r2SCAN predicts that ZrNbGa4 (space group Cmcm) has a shear modulus of 72 GPa and a Young's modulus of 180 GPa.
r2SCAN+rVV10 gives Sr$_3$Sn$_4$As$_5$ (strontium tin arsenide) (space group #164) a shear modulus of 31 GPa and a Young's modulus of 77 GPa.
PBEsol gives SrAgSi (space group P-6m2) a shear modulus of 24 GPa and a Young's modulus of 62 GPa.
r2SCAN gives ordered Sr$_{0.5}$Ca$_{0.5}$O$_2$ (space group #13) a shear modulus of 47 GPa and a Young's modulus of 119 GPa.
r2SCAN gives PaPtSn intermetallic (space group #216) a shear modulus of 46 GPa and a Young's modulus of 121 GPa.
r2SCAN+rVV10 gives β-uranyl hydroxide a shear modulus of 18 GPa and a Young's modulus of 46 GPa.
r2SCAN gives Ac$_4$Ti$_3$O$_{12}$ (actinium titanium oxide) (space group #139) a shear modulus of 68 GPa and a Young's modulus of 174 GPa.
r2SCAN+rVV10 gives Cs$_3$NaPt$_2$Te$_6$ (cesium sodium platinum telluride) (space group #12) a shear modulus of 14 GPa and a Young's modulus of 36 GPa.
r2SCAN gives Ba$_4$Ge$_3$O$_{10}$ (space group #5) a shear modulus of 25 GPa and a Young's modulus of 66 GPa.
r2SCAN gives CoSbTe (space group #14) a shear modulus of 71 GPa and a Young's modulus of 173 GPa.
r2SCAN+U predicts that Mo$_5$O$_{12}$ (molybdenum oxide) (space group #230) has a shear modulus of 24 GPa and a Young's modulus of 62 GPa.
r2SCAN+rVV10 gives Li$_2$V$_7$Si$_4$S$_{16}$ (space group #1) a shear modulus of 40 GPa and a Young's modulus of 102 GPa.